TaAsCl, two-dimensional crystal, uniaxially strained by +3.2% along a shortest lattice vector, transverse dimensions unchanged by PBE (remark: doubtful) => work function 5.27 eV
NbMoS3Se, two-dimensional crystal, strained -0.5% along both in-plane axes by PBEsol (remark: doubtful) => work function 5.94 eV
SnGeSe4, two-dimensional crystal, in the SnGeS4 lattice by PBEsol => work function 5.16 eV
Nb3WS4Se4, sheet by PBE (remark: doubtful) => work function 5.48 eV
WTaSe2Te2, sheet by PBE (remark: doubtful) => work function 4.64 eV
ZrTiSe3Te, two-dimensional crystal by r2SCAN (remark: doubtful) => work function 5.14 eV
NbSe2, two-dimensional crystal by PBEsol => work function 5.58 eV
HfTiSe3Te, two-dimensional crystal by PBEsol (remark: doubtful) => work function 5.07 eV
PtSeTe, two-dimensional crystal, strained +1% along both in-plane axes by PBE+SOC (remark: doubtful) => work function 4.93 eV
MoTe2, sheet, -0.8% biaxial strain in its plane by PBEsol => work function 4.48 eV
NiSnO2Cl2, two-dimensional crystal, +0.75% uniaxial strain along the shortest lattice vector by PBE (remark: doubtful) => work function 4.79 eV
CuNiBr4, two-dimensional crystal by WC => work function 5.89 eV
CuBr2, two-dimensional crystal by LDA => work function 6.34 eV
NbWS3Se, two-dimensional crystal by PBEsol (remark: doubtful) => work function 5.86 eV
NbWS2Se2, sheet, -0.75% biaxial strain in its plane by PBE => work function 5.57 eV
HfWSe2Te2, sheet by r²SCAN+rVV10 (remark: doubtful) => work function 5.03 eV